Calculated properties

With PET-OMAD-S (machine-learned potential), we obtain for TlAlCu2Se4 in I-4 a B0 of 62 GPa. Calculations on AlInS3 in Cmc2_1 with BEEF-vdW yield a B0 of 30 GPa. With rVV10, we obtain for Be6S5O in P31m a B0 of 104 GPa. Calculations on GaCoRuZr in F-43m with GGA-PBEsol yield a B0 of 200 GPa. Calculations on Ga2Cu2ZrLu in P-6m2 with PET-MAD-S 1.6 (machine-learned potential) yield a B0 of 99 GPa. With HSE, we obtain for MoNi2 in Fd-3m (remark: doubtful: a missing or small moment may come from starting with too little spin, or none) a B0 of 266 GPa. With HISS, we obtain for La2Lu2S4TeSe in C2 (remark: doubtful: the cell is unstable against strain in DFT) a B0 of 53 GPa. Calculations on NaSbOCl4 in C2/m with HSE06+D3(BJ) yield a B0 of 30 GPa.